DFT results

With r2SCAN+rVV10 on rescaled r2SCAN geometries, we obtain for sulfur in an interstitial position in cubic CoSi (P213, no. 198) (alternative low-energy site, S coordinated by 3 Co and 2 Si, 0.85 Å from the nearest ideal Co position, with host Co displaced off-lattice) (remark: not checked against measurements; the small cell strains the interstitial, raising its energy) an energy relative to the most stable r2SCAN site (S with 3 Co and 2 Si neighbors, host Si displaced off the lattice sites) excluding zero-point energy of 0.15 eV.
With RPBE on rescaled r2SCAN geometries, we obtain for fluorine in an interstitial position in cubic CoSi2 (Fm-3m, no. 225) (alternative low-energy F site with 2 Si neighbours, off-lattice Co relaxation, 1.07 Å from the closest ideal Co position) (remark: not checked against measurements) an energy above the r2SCAN most stable configuration, 2-fold Si-coordinated F with host Co shifted from its lattice positions, ZPE not included of 0.06 eV.
Calculations on helium in an interstitial position in tetragonal Ru2Al3 (I4/mmm, no. 139) (another low-energy site, He with 1 Al and 1 Ru neighbors, 1.14 Å from the nearest ideal Al lattice position) with r2SCAN+rVV10 on rescaled r2SCAN geometries (remark: not checked against measurements) yield a relative energy E_rel with respect to the site most favoured by r2SCAN (He with 2 neighbouring Ru, no zero-point correction) of 0.18 eV.